W(110)-(2×1)-O (0.5 ML, threefold hollow sites), reaction [C4H9S]* + MoCl5 → Cl* + [C4H9S]MoCl4* at a full inhibitor layer of butanethiol (bound by BuSH → C4H9S* + ½ H2; 5.3 per nm²), less one molecule per cell,, cell footprint 1.70 nm² by optB88-vdW//r²SCAN+rVV10 (remark: not checked against measurements; the reference layer relaxed to a lower form) → reaction energy (from the separated reactants to the adsorbed products) -1.31 eV, reaction energy (from the separated reactants to the separated products) 0.45 eV
a-Ta2O5 with a surface OH coverage of 4.7 per nm², reaction Mo(MeCp)(CO)2(NO) → Mo(MeCp)(CO)(NO)* + CO (Mo(MeCp)(CO)2(NO) = dicarbonyl(methylcyclopentadienyl)(nitrosyl)molybdenum), cell footprint 1.27 nm² by ωB97M-V//r²SCAN+rVV10 (remark: not checked against measurements; one patch of a glass that a learned potential made; other bonds change too; the slab has a lower form) → reaction energy (from the separated reactants to the adsorbed products) -0.69 eV, reaction energy (from the separated reactants to the separated products) -0.47 eV, desorption energy of the gaseous product 0.22 eV
model Ru native oxide: disordered RuO2 overlayer on Ru(0001), 3.8 OH per nm², reaction MoO2Br2 → MoO2Br* + Br*, cell footprint 1.57 nm² by optB88-vdW//r²SCAN+rVV10 (remark: not checked against measurements; its electronic state is in doubt; one patch of a glass that a learned potential made) → reaction energy (from the separated reactants to the adsorbed products) -1.09 eV
clean CoSi2(111) surface with Si-Co-Si trilayer termination, reaction [C6H6N]* + MoCl5 → Cl* + [C6H6N]MoCl4 at a full inhibitor layer of aniline (bound by aniline → C6H6N* + H*; 3.6 per nm²), less one molecule per cell,, cell footprint 1.10 nm² by rev-vdW-DF2//r²SCAN+rVV10 (remark: not checked against measurements) → reaction energy (from the separated reactants to the separated products) -0.22 eV
bare amorphous Al2O3, reaction HfCl4 → HfCl3* + Cl* at a full inhibitor layer of aniline (bound by aniline → C6H6N* + H*; 2.7 per nm²), 1.11 nm² cell by HSE06-D3(BJ)//r²SCAN+rVV10 (remark: not checked against measurements; one patch of a glass that a learned potential made; other bonds change too) → reaction energy (from the separated reactants to the adsorbed products) -0.60 eV
bare TiN(100), reaction Y(MeCp)3 → C18H20Y* + H* (by C-H scission, on the surface's metal atoms; Y(MeCp)3 = tris(methylcyclopentadienyl)yttrium), 1.16 nm² cell by r²SCAN+rVV10 (remark: not checked against measurements) → reaction energy (from the separated reactants to the adsorbed products) -1.30 eV
bare Cu(111), reaction [C2H2N3]* + Ru(tmm)(CO)3 → [C2H2N3]Ru(tmm)(CO)2* + CO (Ru(tmm)(CO)3 = tricarbonyl(trimethylenemethane)ruthenium) at a full inhibitor layer of 1,2,4-triazole (bound by triazole → C2H2N3* + ½ H2; 5.4 per nm²), 1.48 nm² cell by r²SCAN+rVV10 (remark: not checked against measurements) → reaction energy (from the separated reactants to the adsorbed products) 0.23 eV, reaction energy (from the separated reactants to the separated products) 0.53 eV
amorphous WO3 with 4.1 OH per nm² (a model of tungsten's native oxide), carrying the product of O-H* + Ru(cymene)(chd) → O-Ru(chd)(cymene·H)*, reaction Ru(chd)(cymene·H)* + H2 → Ru(cymene·H)(H2)* + chd, cell footprint 1.46 nm² by HSE06-D3(BJ)//r²SCAN+rVV10 (remark: not checked against measurements; one patch of a glass that a learned potential made) → reaction energy (from the separated reactants to the separated products) 0.81 eV
w-CoO(0001) with a bridging OH density of 5.7 × 10¹⁴ cm⁻² (Co native oxide model), reaction O-H* + Mo(PhEt)2 → O-Mo(PhEt)(PhEt·H)* (Mo(PhEt)2 = bis(ethylbenzene)molybdenum), cell footprint 1.40 nm² by optB88-vdW//r²SCAN+rVV10 (remark: not checked against measurements; this method nearly closes the oxide's gap) → reaction energy (from the separated reactants to the adsorbed products) -0.30 eV
θ-TaN(0001) slab with a complete layer of NH sitting where the next N atoms would be, reaction N-H* + MoCl5 → N-MoCl4* + HCl, cell footprint 0.89 nm² by optB88-vdW//r²SCAN+rVV10 (remark: not checked against measurements; its electronic state is in doubt) → reaction energy (from the separated reactants to the separated products) -1.81 eV
bare Co(0001), reaction Mo(cht)(CO)3 → Mo(cht)(CO)2* + CO* (Mo(cht)(CO)3 = tricarbonyl(cycloheptatriene)molybdenum), 0.84 nm² cell by rev-vdW-DF2//r²SCAN+rVV10 (remark: not checked against measurements) → reaction energy (from the separated reactants to the adsorbed products, with the surface annealed) -3.26 eV
hydroxylated rutile SnO2(110) with terminal and bridging OH at 4.7 and 4.7 per nm² respectively, reaction O-H* + HfCl4 → O-HfCl3* + HCl at a full inhibitor layer of (dimethylamino)trimethylsilane (bound by SiMe3(NMe2) + H* → SiC3H9* + C2H7N; 2.3 per nm²), cell footprint 1.29 nm² by HSE06-D3(BJ)//r²SCAN+rVV10 (remark: not checked against measurements; sensitive to the slab's thickness) → reaction energy (from the separated reactants to the separated products) 0.11 eV